compound; space group; method; result
orthorhombic YPdSi2; Cmcm, orthorhombic; r²SCAN+rVV10; "plasma frequency ω_p along a 3.86 eV; plasma frequency ω_p along b 4.28 eV; ω_p,c 4.12 eV; largest principal value of the plasma frequency tensor 4.28 eV"
trigonal Ba4Lu4HfO12; P-3, trigonal; DFT-r2SCAN; magnetization M 0.0 μB/atom
trigonal Ag2InAlO4; P-3m1, trigonal; AMSET without the carriers' screening of phonons (r²SCAN's bands fitted to HSE06's, with spin-orbit coupling); "ratio of POP to total scattering rate for electrons in the pristine crystal at T = 900 K 93 %; AMSET peak σS² along the most favourable axis divided by σS² along the least favourable axis at equal n-type doping and 900 K 1.2; maximum n-type power factor along the best axis at 900 K (AMSET) 3.8 μW/(cm K²); electron conductivity σ_n at 900 K (10¹⁹ electrons/cm³, AMSET) 22 S/cm; AMSET-calculated mobility at 900 K for an electron concentration of 10¹⁹ cm⁻³ 14 cm2/V·s"
triclinic (C2H6)(CH4)(AsClF2)·2HF; P1, triclinic; r²SCAN+rVV10; magnetization M 0.0 μB/atom
MoO3; P-1; DFT-r2SCAN; "elastic shear modulus 34 GPa; elastic modulus 77 GPa"
In4GaN5; Pna21; r²SCAN+rVV10; cell volume per atom 15 A^3/atom
orthorhombic MgScCrS4; Imma, orthorhombic; DFT-r2SCAN; ΔE_f -1.6 eV atom⁻¹
tetragonal ScNi4As2; P4_2/mnm, tetragonal; DFT-r2SCAN; bulk resistivity at room temperature 36 micro-ohm cm